Calculated properties

interstitial H near the interface of SiO2 on the polar faces of 4H-SiC, 2.4 Å into the 4H-SiC from interface 2, the C face, (000-1), of 4H-SiC against SiO2, bonded to 1 C + 1 Si at charge +1, bonded to 1 C at charge -1
functional: TASK
remark: one site in one model; shallow levels aren't counted
stable charge with the Fermi level at the VBM of 4H-SiC: 0.00 e
stable charge with the Fermi level at the CBM of 4H-SiC: -1 e

amorphous In-Ga-Zn oxide (In:Ga:Zn = 2:1:2), O atom (neighbours Zn at 1.91 Å (which has 4 O), Zn at 2.08 Å (4 O), In at 2.09 Å (5 O), In at 2.22 Å (5 O)), defect-free, quenched sample 3, 1 eV broadening, energy scale calibrated to ZnO's measured peak
functional: r2SCAN with half a core hole
remark: not checked against measurements; a learned potential made the glass
peak cross-section of the O K-edge absorption (1st of 3 peaks): 1.01 Mb
peak cross-section of the O K-edge absorption (2nd of 3 peaks): 1.05 Mb
peak cross-section of the O K-edge absorption (3rd of 3 peaks): 0.67 Mb

polar orthorhombic hafnia [Pca2<sub>1</sub>], silicon atom occupying a hafnium lattice site, charge-state-specific ground-state geometry
functional: r2SCAN
remark: the supercell may bias an open shell's anisotropy; not checked against measurements
slope of the formation energy with tensile biaxial strain in the (001) plane (charge +1, Fermi level at the valence band top): 37 meV/%
slope of the formation energy with tensile strain under uniaxial stress along [100] (charge +1, Fermi level at the valence band top): -53 meV/%

the reaction Nb(CH3O)5* + H* → Nb(CH3O)4* + CH3OH* on Si-terminated NbSi2(10-12)
functional: rev-vdW-DF2
remark: this method puts whole depositions too far uphill
reaction energy (each species adsorbed separately): 0.79 eV

clean Mo(110) surface, reaction MoO2Cl2 → MoO2Cl2* (between the inhibitors) at a full inhibitor layer of C6H6 (bound by C6H6 → C6H5* + ½ H2; 2.6 per nm²), at a gas pressure of 10 Pa, in a 1.54 nm² simulation cell
functional: transition-state theory on rev-vdW-DF2//r2SCAN+rVV10
remark: not checked against measurements; from a constrained structure, not a true saddle; the inhibitors move aside, over an unknown barrier; the product can fall back, so it assumes a further step that takes 1 s; the top may be a constrained point on the way into the layer; with estimated vibrations
log10 of the net rate per site in s⁻¹, ignoring competing reactions (250 °C): 2.0
log10 of the net rate per site in s⁻¹, ignoring competing reactions (400 °C): -1.6
log10 of the net rate per site in s⁻¹, ignoring competing reactions (550 °C): -3.9

N<sub>2</sub>* on the Mo/N-terminated β-Mo<sub>2</sub>N(001) surface
functional: optB88-vdW//rev-vdW-DF2
remark: the same calculation in rev-vdW-DF2 missed its lab check on binding energies
harmonic free energy of adsorption at 10 Pa (200 °C): -0.15 eV
harmonic free energy of adsorption at 10 Pa (300 °C): 0.10 eV
harmonic free energy of adsorption at 10 Pa (400 °C): 0.35 eV

gaseous AlH(OH2), name: aquahydridoaluminium
functional: ωB97X-D3(BJ)
remark: a structure keeps a stray imaginary mode
Al-H distance (center to ligand): 1.669 Å
Al-O distance: 2.152 Å
H-Al-O angle: 81 degrees

anatase TiO<sub>2</sub> co-doped with 1 Mg and 1 W on Ti sites per 8 formula units, most stable ordering identified (P-42m), optimized at zero stress, undistorted anatase axes labeled so that a ≤ b
functional: r2SCAN+rVV10
remark: not checked against measurements
lattice constant a: 3.782 Å
lattice constant b: 3.782 Å
lattice constant c: 9.644 Å
volume per formula unit: 34.49 Å³